Relaxed structures from a DFT study of interstitial He at the basal ⟨a⟩ edge dislocation in Co (P63/mmc)

They can include metastable forms and reference structures, such as a clean host or a free molecule. Learned potentials proposed many of the starting structures, and made any amorphous part.

The defect in the perfect supercell (Co256He, net moment 422.9 μB), relaxed in RPBE with the first 16 atoms held:
257
Lattice="20.1267 0 0 10.0633 16.312 0 0 0 8.7151" pbc="T T T"
Co 11.321 2.039 0.726
Co 21.385 10.195 0.726
Co 21.384 14.273 0.726
Co 20.127 10.195 2.905
Co 22.643 10.195 2.905
Co 11.321 0 3.631
Co 11.321 4.078 3.631
Co 21.385 12.234 3.631
Co 11.321 2.039 5.084
Co 21.385 10.195 5.084
Co 21.384 14.273 5.084
Co 20.127 10.195 7.263
Co 22.643 10.195 7.263
Co 11.321 0 7.989
Co 11.321 4.078 7.989
Co 21.385 12.234 7.989
Co 1.259 2.043 0.732
Co 6.305 2.048 0.726
Co 8.813 2.04 0.726
Co 13.831 2.04 0.726
Co 16.339 2.047 0.726
Co 3.799 2.075 0.714
Co 18.845 2.075 0.714
Co 6.292 6.12 0.726
Co 8.806 6.112 0.727
Co 11.322 6.114 0.728
Co 13.838 6.112 0.727
Co 16.352 6.12 0.726
Co 18.868 6.124 0.729
Co 21.386 6.12 0.729
Co 23.903 6.124 0.729
Co 6.286 10.193 0.727
Co 8.796 10.169 0.721
Co 11.322 10.163 0.73
Co 13.848 10.169 0.721
Co 16.358 10.193 0.728
Co 18.871 10.196 0.727
Co 23.9 10.197 0.727
Co 11.321 13.943 0.731
Co 13.846 14.268 0.732
Co 16.363 14.269 0.727
Co 18.875 14.271 0.726
Co 23.896 14.271 0.726
Co 26.408 14.269 0.727
Co 28.925 14.268 0.732
He 11.32 15.668 0.726
Co 5.091 0 1.449
Co 17.55 -0.001 1.449
Co 7.571 -0.001 1.454
Co 10.068 -0.001 1.452
Co 12.573 -0.001 1.453
Co 15.07 -0.001 1.454
Co 5.039 4.091 1.456
Co 7.551 4.079 1.454
Co 10.063 4.076 1.453
Co 12.577 4.076 1.453
Co 15.09 4.079 1.454
Co 17.601 4.09 1.456
Co 20.123 4.085 1.454
Co 22.645 4.085 1.454
Co 7.542 8.148 1.456
Co 10.059 8.144 1.455
Co 12.582 8.144 1.455
Co 15.098 8.148 1.456
Co 17.61 8.158 1.453
Co 20.126 8.159 1.452
Co 22.641 8.159 1.452
Co 25.157 8.158 1.453
Co 10.023 12.16 1.476
Co 12.617 12.159 1.476
Co 15.104 12.229 1.451
Co 17.615 12.233 1.453
Co 20.128 12.233 1.452
Co 22.64 12.233 1.452
Co 25.152 12.233 1.453
Co 27.663 12.229 1.451
Co 2.719 0.112 1.562
Co 19.921 0.111 1.564
Co 5.038 2.046 2.904
Co 7.555 2.039 2.905
Co 10.067 2.039 2.905
Co 12.578 2.039 2.905
Co 15.09 2.039 2.905
Co 17.606 2.046 2.904
Co 2.517 2.074 2.933
Co 20.127 2.074 2.933
Co 5.035 6.125 2.907
Co 7.548 6.113 2.907
Co 10.064 6.111 2.908
Co 12.581 6.111 2.908
Co 15.096 6.114 2.907
Co 17.608 6.124 2.907
Co 20.126 6.125 2.908
Co 22.644 6.125 2.908
Co 7.549 10.193 2.905
Co 10.066 10.168 2.921
Co 12.578 10.169 2.921
Co 15.095 10.193 2.905
Co 17.612 10.197 2.906
Co 25.159 10.196 2.906
Co 10.056 14.269 2.91
Co 12.588 14.269 2.91
Co 15.103 14.27 2.906
Co 17.617 14.273 2.907
Co 20.13 14.272 2.905
Co 22.642 14.272 2.905
Co 25.155 14.273 2.907
Co 27.667 14.27 2.907
Co 1.257 0.005 3.62
Co 6.309 0.002 3.637
Co 8.815 -0.001 3.634
Co 13.827 -0.001 3.633
Co 16.332 0.002 3.638
Co 3.781 4.093 3.633
Co 6.292 4.076 3.632
Co 8.806 4.075 3.632
Co 13.835 4.075 3.632
Co 16.349 4.076 3.633
Co 18.859 4.094 3.633
Co 21.384 4.1 3.635
Co 8.799 8.146 3.633
Co 11.32 8.142 3.633
Co 13.841 8.146 3.633
Co 6.288 8.159 3.632
Co 16.352 8.159 3.633
Co 18.868 8.16 3.631
Co 21.383 8.161 3.63
Co 23.899 8.16 3.631
Co 8.798 12.229 3.637
Co 11.32 12.225 3.632
Co 13.842 12.229 3.637
Co 16.355 12.233 3.632
Co 18.87 12.234 3.631
Co 23.898 12.234 3.631
Co 26.413 12.233 3.632
Co 3.814 0 3.662
Co 18.826 0 3.662
Co 6.297 2.04 5.085
Co 8.81 2.038 5.084
Co 13.834 2.038 5.084
Co 16.347 2.04 5.085
Co 3.787 2.057 5.089
Co 18.857 2.057 5.089
Co 21.385 2.051 5.098
Co 6.292 6.119 5.083
Co 8.806 6.112 5.086
Co 11.322 6.108 5.088
Co 13.838 6.111 5.086
Co 16.352 6.119 5.083
Co 18.867 6.127 5.087
Co 21.385 6.132 5.089
Co 23.904 6.127 5.087
Co 6.289 10.195 5.084
Co 8.803 10.188 5.087
Co 11.322 10.188 5.094
Co 13.842 10.188 5.086
Co 16.355 10.196 5.084
Co 18.87 10.198 5.084
Co 23.901 10.198 5.084
Co 11.322 14.272 5.08
Co 13.845 14.268 5.088
Co 16.357 14.273 5.088
Co 18.873 14.272 5.085
Co 23.898 14.272 5.084
Co 26.413 14.273 5.088
Co 28.926 14.267 5.088
Co 2.544 0.002 5.771
Co 5.051 0.002 5.825
Co 7.558 -0.001 5.812
Co 10.066 -0.001 5.811
Co 12.574 -0.001 5.811
Co 15.082 -0.001 5.812
Co 17.59 0.002 5.825
Co 20.097 0.002 5.772
Co 5.035 4.086 5.812
Co 7.548 4.077 5.81
Co 10.063 4.074 5.81
Co 12.578 4.074 5.81
Co 15.092 4.077 5.81
Co 17.605 4.086 5.812
Co 20.124 4.095 5.804
Co 22.643 4.095 5.804
Co 10.062 8.145 5.806
Co 12.579 8.145 5.806
Co 7.546 8.153 5.811
Co 15.095 8.153 5.811
Co 17.609 8.16 5.81
Co 20.124 8.162 5.81
Co 22.642 8.162 5.81
Co 25.158 8.16 5.809
Co 10.058 12.227 5.805
Co 12.583 12.227 5.805
Co 15.098 12.23 5.814
Co 17.612 12.234 5.81
Co 20.127 12.234 5.81
Co 22.64 12.234 5.81
Co 25.155 12.234 5.81
Co 27.669 12.23 5.814
Co 5.046 2.048 7.263
Co 7.556 2.04 7.263
Co 10.066 2.039 7.263
Co 12.578 2.039 7.263
Co 15.089 2.04 7.263
Co 17.599 2.047 7.264
Co 2.543 2.076 7.259
Co 20.102 2.076 7.26
Co 5.036 6.128 7.263
Co 7.548 6.114 7.262
Co 10.064 6.111 7.264
Co 12.581 6.11 7.264
Co 15.096 6.114 7.262
Co 17.608 6.128 7.263
Co 20.127 6.126 7.265
Co 22.644 6.126 7.265
Co 7.543 10.192 7.263
Co 10.052 10.168 7.262
Co 12.592 10.168 7.262
Co 15.101 10.192 7.263
Co 17.613 10.196 7.263
Co 25.157 10.196 7.263
Co 10.065 14.268 7.259
Co 12.58 14.269 7.259
Co 15.095 14.271 7.27
Co 17.614 14.271 7.264
Co 20.129 14.272 7.263
Co 22.642 14.272 7.262
Co 25.157 14.272 7.264
Co 27.676 14.271 7.27
Co 1.259 0.115 7.762
Co 11.32 12.16 7.945
Co 3.779 0.003 7.989
Co 6.302 0.001 7.988
Co 8.812 -0.001 7.988
Co 13.829 -0.001 7.988
Co 16.339 0.001 7.989
Co 18.861 0.002 7.989
Co 3.779 4.104 7.987
Co 6.292 4.082 7.989
Co 8.806 4.076 7.989
Co 13.835 4.076 7.989
Co 16.349 4.082 7.99
Co 18.862 4.104 7.987
Co 21.384 4.086 7.987
Co 8.802 8.143 7.988
Co 11.32 8.143 7.985
Co 13.839 8.142 7.988
Co 6.289 8.158 7.99
Co 16.351 8.158 7.99
Co 18.867 8.16 7.989
Co 21.384 8.159 7.989
Co 23.9 8.16 7.989
Co 8.804 12.225 7.99
Co 13.836 12.225 7.99
Co 16.354 12.231 7.989
Co 18.87 12.233 7.988
Co 23.898 12.233 7.988
Co 26.413 12.23 7.988

The defect in the perfect supercell (Co256He, net moment 423 μB), relaxed in RPBE with the first 22 atoms held:
257
Lattice="20.1267 0 0 10.0633 16.312 0 0 0 8.7151" pbc="T T T"
Co 11.321 2.039 0.726
Co 11.321 6.117 0.726
Co 21.385 10.195 0.726
Co 21.384 14.273 0.726
Co 10.063 6.117 2.905
Co 12.579 6.117 2.905
Co 20.127 10.195 2.905
Co 22.643 10.195 2.905
Co 11.321 0 3.631
Co 11.321 4.078 3.631
Co 21.385 12.234 3.631
Co 11.321 2.039 5.084
Co 11.321 6.117 5.084
Co 21.385 10.195 5.084
Co 21.384 14.273 5.084
Co 10.063 6.117 7.263
Co 12.579 6.117 7.263
Co 20.127 10.195 7.263
Co 22.643 10.195 7.263
Co 11.321 0 7.989
Co 11.321 4.078 7.989
Co 21.385 12.234 7.989
He 1.251 0.641 0.735
Co 3.782 2.042 0.731
Co 6.299 2.04 0.727
Co 8.811 2.04 0.726
Co 13.832 2.04 0.726
Co 16.343 2.041 0.727
Co 18.861 2.042 0.732
Co 21.386 2.365 0.728
Co 6.294 6.117 0.726
Co 8.807 6.114 0.727
Co 13.836 6.114 0.727
Co 16.349 6.117 0.727
Co 18.858 6.139 0.72
Co 21.385 6.145 0.729
Co 23.912 6.139 0.72
Co 6.288 10.19 0.725
Co 8.804 10.186 0.729
Co 11.322 10.191 0.728
Co 13.839 10.186 0.729
Co 16.356 10.19 0.725
Co 18.869 10.197 0.726
Co 23.901 10.197 0.726
Co 8.781 14.234 0.714
Co 13.863 14.234 0.714
Co 11.322 14.268 0.731
Co 16.37 14.262 0.725
Co 18.877 14.27 0.726
Co 23.894 14.27 0.726
Co 26.401 14.262 0.725
Co 15.155 16.31 1.448
Co 27.612 16.31 1.448
Co 10.068 -0.001 1.452
Co 12.573 -0.001 1.453
Co 5.041 4.079 1.45
Co 7.551 4.077 1.453
Co 10.064 4.078 1.452
Co 12.576 4.078 1.452
Co 15.088 4.077 1.452
Co 17.599 4.079 1.45
Co 20.086 4.147 1.474
Co 22.681 4.149 1.474
Co 5.034 8.16 1.455
Co 7.547 8.151 1.452
Co 10.062 8.152 1.451
Co 12.577 8.152 1.451
Co 15.093 8.151 1.452
Co 17.606 8.16 1.455
Co 20.122 8.164 1.453
Co 22.645 8.164 1.453
Co 7.537 12.219 1.455
Co 10.059 12.225 1.453
Co 12.581 12.225 1.453
Co 15.103 12.219 1.455
Co 17.614 12.23 1.453
Co 20.128 12.233 1.453
Co 22.64 12.233 1.452
Co 25.153 12.23 1.453
Co 17.635 16.31 1.453
Co 25.132 16.31 1.454
Co 12.785 16.196 1.562
Co 29.982 16.196 1.565
Co 2.524 2.04 2.908
Co 5.04 2.039 2.906
Co 7.553 2.037 2.906
Co 10.066 2.039 2.905
Co 12.578 2.04 2.905
Co 15.091 2.037 2.906
Co 17.604 2.039 2.906
Co 20.119 2.04 2.909
Co 5.031 6.116 2.904
Co 7.548 6.114 2.906
Co 15.095 6.114 2.906
Co 17.612 6.116 2.904
Co 20.128 6.139 2.92
Co 22.642 6.14 2.919
Co 7.545 10.186 2.906
Co 10.062 10.186 2.907
Co 12.581 10.186 2.908
Co 15.099 10.186 2.906
Co 17.612 10.196 2.906
Co 25.159 10.196 2.906
Co 10.063 14.235 2.933
Co 12.581 14.236 2.933
Co 15.102 14.264 2.903
Co 17.618 14.271 2.905
Co 20.13 14.272 2.905
Co 22.641 14.271 2.905
Co 25.153 14.271 2.905
Co 27.669 14.264 2.903
Co 8.815 -0.001 3.634
Co 13.826 -0.001 3.633
Co 3.778 4.079 3.636
Co 6.291 4.075 3.631
Co 8.807 4.076 3.631
Co 13.834 4.076 3.631
Co 16.349 4.075 3.631
Co 18.861 4.08 3.636
Co 21.383 4.082 3.631
Co 8.803 8.15 3.631
Co 11.32 8.15 3.63
Co 13.836 8.15 3.63
Co 6.288 8.15 3.632
Co 16.351 8.151 3.632
Co 18.863 8.162 3.632
Co 21.383 8.164 3.632
Co 23.904 8.162 3.632
Co 8.795 12.216 3.632
Co 11.32 12.209 3.634
Co 13.845 12.216 3.632
Co 16.356 12.234 3.632
Co 18.87 12.233 3.631
Co 23.897 12.233 3.631
Co 26.411 12.233 3.632
Co 11.32 16.303 3.62
Co 16.373 16.307 3.636
Co 26.395 16.307 3.637
Co 13.879 16.309 3.662
Co 28.889 16.309 3.662
Co 1.258 2.037 5.079
Co 3.781 2.042 5.087
Co 6.294 2.037 5.087
Co 8.809 2.038 5.085
Co 13.834 2.039 5.084
Co 16.349 2.037 5.088
Co 18.862 2.042 5.088
Co 3.778 6.12 5.085
Co 6.291 6.114 5.083
Co 8.806 6.112 5.084
Co 13.837 6.113 5.084
Co 16.352 6.114 5.083
Co 18.865 6.121 5.086
Co 21.385 6.12 5.092
Co 6.288 10.191 5.082
Co 8.803 10.183 5.086
Co 11.322 10.178 5.088
Co 13.841 10.183 5.086
Co 16.355 10.191 5.083
Co 18.869 10.198 5.085
Co 23.901 10.198 5.085
Co 8.793 14.253 5.089
Co 11.322 14.258 5.098
Co 13.851 14.253 5.088
Co 16.361 14.27 5.084
Co 18.874 14.271 5.084
Co 23.896 14.271 5.083
Co 26.409 14.269 5.084
Co 10.066 -0.001 5.811
Co 12.574 0 5.811
Co 2.519 4.081 5.804
Co 5.034 4.078 5.813
Co 7.548 4.075 5.809
Co 10.063 4.077 5.81
Co 12.577 4.077 5.81
Co 15.092 4.075 5.809
Co 17.606 4.078 5.814
Co 20.121 4.082 5.804
Co 7.545 8.149 5.809
Co 10.061 8.148 5.809
Co 12.579 8.148 5.809
Co 15.095 8.149 5.809
Co 5.031 8.156 5.81
Co 17.609 8.156 5.81
Co 20.125 8.162 5.805
Co 22.642 8.162 5.805
Co 7.541 12.223 5.811
Co 10.061 12.215 5.803
Co 12.58 12.215 5.803
Co 15.099 12.223 5.811
Co 17.613 12.232 5.81
Co 20.127 12.234 5.81
Co 22.64 12.234 5.809
Co 25.155 12.232 5.809
Co 12.607 16.307 5.771
Co 15.114 16.307 5.824
Co 17.622 16.31 5.811
Co 25.145 16.31 5.811
Co 27.653 16.307 5.825
Co 30.161 16.307 5.771
Co 2.516 2.041 7.258
Co 5.032 2.038 7.269
Co 7.551 2.038 7.264
Co 10.065 2.039 7.263
Co 12.578 2.039 7.262
Co 15.093 2.038 7.264
Co 17.612 2.038 7.27
Co 20.127 2.042 7.258
Co 5.037 6.117 7.261
Co 7.55 6.114 7.262
Co 15.093 6.114 7.263
Co 17.606 6.117 7.262
Co 20.115 6.14 7.261
Co 22.655 6.14 7.261
Co 7.544 10.183 7.262
Co 10.063 10.185 7.264
Co 12.58 10.185 7.264
Co 15.1 10.183 7.262
Co 17.611 10.196 7.261
Co 25.159 10.195 7.261
Co 10.039 14.234 7.259
Co 12.606 14.234 7.259
Co 15.109 14.262 7.263
Co 17.619 14.27 7.263
Co 20.13 14.272 7.262
Co 22.641 14.272 7.262
Co 25.151 14.27 7.262
Co 27.661 14.262 7.263
Co 11.322 16.197 7.762
Co 21.384 4.148 7.945
Co 8.812 -0.001 7.988
Co 13.829 -0.001 7.988
Co 3.773 4.083 7.989
Co 6.291 4.078 7.988
Co 8.806 4.077 7.988
Co 13.834 4.077 7.987
Co 16.349 4.079 7.988
Co 18.867 4.083 7.989
Co 6.288 8.152 7.989
Co 8.803 8.15 7.988
Co 11.32 8.151 7.988
Co 13.836 8.15 7.988
Co 16.352 8.152 7.989
Co 18.864 8.165 7.987
Co 21.384 8.164 7.984
Co 23.902 8.165 7.987
Co 8.798 12.205 7.986
Co 11.32 12.224 7.986
Co 13.842 12.205 7.986
Co 16.356 12.227 7.989
Co 18.87 12.232 7.988
Co 23.897 12.232 7.988
Co 26.411 12.227 7.989
Co 13.843 16.306 7.988
Co 16.365 16.308 7.988
Co 26.402 16.308 7.988
Co 28.924 16.306 7.989

The defect in the perfect supercell (Co256He, net moment 422.9 μB), relaxed in RPBE with the first 22 atoms held:
257
Lattice="20.1267 0 0 10.0633 16.312 0 0 0 8.7151" pbc="T T T"
Co 11.321 2.039 0.726
Co 11.321 6.117 0.726
Co 21.384 14.273 0.726
Co 10.063 8.156 1.453
Co 12.579 8.156 1.453
Co 20.127 12.234 1.453
Co 22.643 12.234 1.453
Co 11.321 0 3.631
Co 11.321 4.078 3.631
Co 11.321 8.156 3.631
Co 21.385 12.234 3.631
Co 11.321 2.039 5.084
Co 11.321 6.117 5.084
Co 21.384 14.273 5.084
Co 10.063 8.156 5.81
Co 12.579 8.156 5.81
Co 20.127 12.234 5.81
Co 22.643 12.234 5.81
Co 11.321 0 7.989
Co 11.321 4.078 7.989
Co 11.321 8.156 7.989
Co 21.385 12.234 7.989
Co 21.387 2.103 0.498
Co 3.789 2.035 0.719
Co 6.307 2.04 0.724
Co 8.815 2.04 0.725
Co 13.828 2.04 0.725
Co 16.337 2.04 0.725
Co 18.855 2.036 0.72
Co 3.779 6.118 0.723
Co 6.294 6.118 0.726
Co 8.808 6.119 0.727
Co 13.836 6.118 0.726
Co 16.35 6.118 0.726
Co 18.866 6.117 0.723
Co 21.386 6.123 0.72
Co 6.291 10.195 0.726
Co 8.806 10.193 0.726
Co 11.322 10.194 0.726
Co 13.839 10.193 0.726
Co 16.355 10.195 0.726
Co 18.871 10.197 0.726
Co 21.386 10.196 0.726
Co 23.901 10.196 0.726
Co 11.322 14.263 0.72
Co 13.849 14.267 0.721
Co 16.36 14.271 0.726
Co 18.873 14.272 0.726
Co 23.898 14.272 0.726
Co 26.412 14.271 0.726
Co 28.923 14.266 0.721
Co 2.524 4.089 1.439
Co 20.117 4.088 1.439
Co 5.032 8.159 1.449
Co 17.61 8.159 1.449
Co 20.125 8.157 1.448
Co 22.642 8.157 1.448
Co 10.061 12.226 1.448
Co 12.58 12.226 1.448
Co 12.621 16.257 1.423
Co 30.147 16.257 1.423
Co 5.048 -0.001 1.451
Co 7.557 -0.001 1.453
Co 10.065 -0.001 1.453
Co 12.575 -0.001 1.453
Co 15.084 -0.001 1.453
Co 17.593 -0.001 1.452
Co 5.038 4.078 1.45
Co 7.554 4.079 1.454
Co 10.064 4.079 1.453
Co 12.575 4.079 1.453
Co 15.087 4.079 1.454
Co 17.603 4.079 1.45
Co 7.547 8.156 1.452
Co 15.095 8.156 1.452
Co 7.545 12.229 1.451
Co 15.097 12.229 1.451
Co 17.612 12.233 1.451
Co 25.157 12.233 1.451
He 1.255 1.708 2.176
Co 5.095 2.038 2.904
Co 7.576 2.039 2.906
Co 10.07 2.039 2.905
Co 12.574 2.039 2.905
Co 15.068 2.039 2.906
Co 17.548 2.038 2.904
Co 5.044 6.13 2.9
Co 7.555 6.121 2.905
Co 10.066 6.119 2.905
Co 12.578 6.119 2.905
Co 15.09 6.121 2.905
Co 17.601 6.131 2.9
Co 20.123 6.124 2.904
Co 22.648 6.125 2.904
Co 7.549 10.195 2.904
Co 10.064 10.194 2.905
Co 12.581 10.194 2.905
Co 15.096 10.195 2.904
Co 17.612 10.196 2.904
Co 20.128 10.196 2.904
Co 22.644 10.196 2.904
Co 25.16 10.196 2.904
Co 10.059 14.262 2.905
Co 12.586 14.263 2.905
Co 15.104 14.268 2.904
Co 17.618 14.271 2.905
Co 20.13 14.272 2.905
Co 22.642 14.272 2.905
Co 25.154 14.271 2.904
Co 27.667 14.268 2.904
Co 2.721 2.105 3.006
Co 19.923 2.102 3.008
Co 3.81 4.12 3.638
Co 6.308 4.086 3.632
Co 8.814 4.081 3.634
Co 13.827 4.081 3.633
Co 16.333 4.085 3.632
Co 18.831 4.12 3.638
Co 21.384 4.09 3.627
Co 6.292 8.161 3.631
Co 8.806 8.157 3.631
Co 13.835 8.157 3.631
Co 16.349 8.161 3.631
Co 18.866 8.16 3.628
Co 21.384 8.158 3.627
Co 23.902 8.16 3.628
Co 8.802 12.23 3.629
Co 11.321 12.226 3.628
Co 13.839 12.23 3.629
Co 16.355 12.232 3.63
Co 18.87 12.233 3.631
Co 23.899 12.233 3.631
Co 26.413 12.232 3.631
Co 13.855 16.291 3.629
Co 16.367 16.307 3.632
Co 18.877 16.309 3.633
Co 23.891 16.309 3.633
Co 26.4 16.307 3.633
Co 28.912 16.29 3.63
Co 11.32 16.253 3.667
Co 1.258 2.036 5.07
Co 3.822 2.038 5.106
Co 6.317 2.041 5.089
Co 8.818 2.04 5.086
Co 13.826 2.039 5.085
Co 16.328 2.041 5.09
Co 18.821 2.038 5.106
Co 6.295 6.122 5.084
Co 8.809 6.12 5.084
Co 13.835 6.12 5.084
Co 16.35 6.122 5.084
Co 18.864 6.132 5.087
Co 21.386 6.121 5.082
Co 23.907 6.132 5.087
Co 6.291 10.196 5.084
Co 8.806 10.195 5.084
Co 11.322 10.193 5.085
Co 13.839 10.194 5.084
Co 16.354 10.196 5.084
Co 18.87 10.197 5.083
Co 21.386 10.198 5.083
Co 23.902 10.197 5.083
Co 8.8 14.268 5.085
Co 11.322 14.262 5.089
Co 13.845 14.268 5.085
Co 16.36 14.269 5.084
Co 18.872 14.271 5.084
Co 23.898 14.271 5.084
Co 26.412 14.269 5.084
Co 10.066 -0.002 5.812
Co 12.575 -0.001 5.811
Co 2.524 4.084 5.789
Co 5.045 4.085 5.814
Co 7.555 4.081 5.812
Co 10.065 4.079 5.812
Co 12.575 4.08 5.812
Co 15.085 4.082 5.812
Co 17.596 4.085 5.814
Co 20.117 4.084 5.789
Co 5.034 8.161 5.81
Co 7.549 8.157 5.81
Co 15.093 8.157 5.81
Co 17.607 8.161 5.81
Co 20.126 8.163 5.804
Co 22.642 8.164 5.804
Co 7.544 12.232 5.809
Co 10.061 12.228 5.806
Co 12.581 12.227 5.806
Co 15.098 12.232 5.809
Co 17.612 12.233 5.81
Co 25.156 12.233 5.81
Co 12.59 16.308 5.802
Co 15.109 16.308 5.808
Co 17.619 16.31 5.811
Co 25.149 16.31 5.811
Co 27.659 16.308 5.809
Co 30.178 16.308 5.802
Co 2.542 2.038 7.215
Co 20.102 2.038 7.216
Co 5.055 2.04 7.273
Co 7.562 2.04 7.264
Co 10.069 2.039 7.263
Co 12.576 2.039 7.263
Co 15.082 2.04 7.264
Co 17.589 2.04 7.273
Co 5.037 6.12 7.265
Co 7.552 6.12 7.263
Co 10.066 6.118 7.263
Co 12.579 6.119 7.263
Co 15.093 6.12 7.263
Co 17.607 6.12 7.264
Co 20.121 6.128 7.255
Co 22.65 6.128 7.255
Co 7.548 10.195 7.262
Co 10.064 10.194 7.263
Co 12.581 10.194 7.263
Co 15.097 10.194 7.262
Co 17.612 10.197 7.263
Co 20.128 10.197 7.262
Co 22.644 10.197 7.262
Co 25.16 10.197 7.263
Co 10.06 14.268 7.259
Co 12.584 14.268 7.259
Co 15.101 14.27 7.262
Co 17.616 14.271 7.263
Co 20.129 14.272 7.263
Co 22.642 14.272 7.263
Co 25.156 14.271 7.263
Co 27.67 14.27 7.262
Co 21.384 4.117 7.943
Co 3.783 0 7.975
Co 8.81 -0.001 7.989
Co 13.831 -0.001 7.989
Co 18.858 0 7.976
Co 3.777 4.078 7.981
Co 6.297 4.081 7.991
Co 8.809 4.08 7.99
Co 13.832 4.08 7.99
Co 16.344 4.081 7.991
Co 18.864 4.078 7.981
Co 6.291 8.158 7.988
Co 8.806 8.156 7.989
Co 13.835 8.156 7.988
Co 16.351 8.157 7.988
Co 18.868 8.159 7.986
Co 21.384 8.159 7.984
Co 23.9 8.159 7.986
Co 8.804 12.228 7.985
Co 11.321 12.23 7.984
Co 13.837 12.229 7.985
Co 16.354 12.233 7.988
Co 18.87 12.234 7.989
Co 23.899 12.234 7.988
Co 26.414 12.233 7.988
Co 11.321 16.292 7.968
Co 16.362 16.309 7.989
Co 26.405 16.309 7.989
